When the Sb(Se) defect in trigonal HfSeTe (P3m1, #156) (1 out of 9) is calculated with PBE+D3(BJ), the near-Fermi-level density of states (DOS, window half-width ≈ 0.4 eV) is 0.267 states/eV per atom.
We ran LDA on the Cu(Co) defect in tetragonal CoAl₆ (I4/mmm, #139) (1 out of 5) and found that its near-Fermi-level density of states (DOS, window half-width ≈ 0.4 eV) is 0.429 states/eV per atom.
We ran r2SCAN on the Ta(Nb) defect in trigonal Hf₂Zr₃NbN₆ (P3m1, #156) (1 out of 4) and found that its near-Fermi-level density of states (DOS, window half-width ≈ 0.4 eV) is 0.266 states/eV per atom.
We ran LDA on monoclinic TaWMoAsP₂ (Cm, #8) and found that its near-Fermi-level density of states (DOS, window half-width ≈ 0.4 eV) is 0.418 states/eV per atom and its alloy formation enthalpy from the Amm2 parent compounds TaWMoP₃ and TaWMoAs₃ is 17.11 meV per atom.
When orthorhombic NiGe is calculated with PBE, the near-Fermi-level density of states (DOS, window half-width ≈ 0.4 eV) is 0.335 states/eV per atom.
When PtNi3 (Cmmm) is calculated with r2SCAN, the near-Fermi-level density of states (DOS, window half-width ≈ 0.4 eV) is 0.942 states/eV per atom, the spin polarization around the Fermi energy is -61.03 % and the largest single-site spin moment (m_max) is 0.869 μB.
When the neutral Zr(Rh) defect in tetragonal Zr₂Rh (I4/mcm, #140) (calculated in a cell of 24 atoms) is calculated with LDA, the near-Fermi-level density of states (DOS, window half-width ≈ 0.4 eV) is 1.254 states/eV per atom.
When tetragonal ordered Ta₀.₅Nb₀.₅ (P4/nmm, #129) is calculated with SCAN, the near-Fermi-level density of states (DOS, window half-width ≈ 0.4 eV) is 1.335 states/eV per atom.
When the La(Y) defect (10-fold site) in tetragonal Y₅Ir₃ (P4/ncc, #130) (1 out of 20) is calculated with LAK, the near-Fermi-level density of states (DOS, window half-width ≈ 0.4 eV) is 0.620 states/eV per atom.
We ran r2SCAN on the Co(Pt) defect in L12 YPt₃ (1 out of 24) (remark: doubtful) and found that its near-Fermi-level density of states (DOS, window half-width ≈ 0.4 eV) is 0.651 states/eV per atom.
We ran PBE on rhombohedral B₁₃C₂ (R3̄m, #166) and found that its near-Fermi-level density of states (DOS, window half-width ≈ 0.4 eV) is 0.207 states/eV per atom.
We ran r2SCAN on the neutral Mo(Nb) defect in trigonal Ti₂NbMoN₄ (P3̄m1, #164) (calculated in a cell of 32 atoms) and found that its near-Fermi-level density of states (DOS, window half-width ≈ 0.4 eV) is 0.561 states/eV per atom.
We ran PBEsol on a neutral Ru vacancy in Ru3Sb (Pm-3m) (32-atom cell) and found that its near-Fermi-level density of states (DOS, window half-width ≈ 0.4 eV) is 1.537 states/eV per atom.
We ran GFN1-xTB (tight binding) on a neutral Se vacancy (site 4 of 7) in Nb2Mo2SSe7 (P3m1) (36-atom cell) (remark: doubtful: it relaxed to a cell whose proportions differ from the given one's by over 8%) and found that its near-Fermi-level density of states (DOS, window half-width ≈ 0.4 eV) is 0.550 states/eV per atom.
We ran PBE on the neutral Siᵢ defect in cubic Si₄C₃Ge (P4̄3m, #215) (calculated in a cell of 64 atoms) and found that its near-Fermi-level density of states (DOS, window half-width ≈ 0.4 eV) is 0.083 states/eV per atom.
We ran PW91 on L10 PdAu (remark: doubtful) and found that its near-Fermi-level density of states (DOS, window half-width ≈ 0.4 eV) is 0.727 states/eV per atom.